Task: estimate the DFT-r2SCAN result for a Ga atom (bonded to 5 O at 1.84 to 2.29 Å) in amorphous InGaZnO4 (cooled at 3 K/ps) (defect-free, quenched sample 4) (remark: such values missed their lab check; a learned potential made the glass).
Answer: C_Q(⁷¹Ga) 17.2 MHz and asymmetry parameter of the nuclear quadrupole interaction 0.75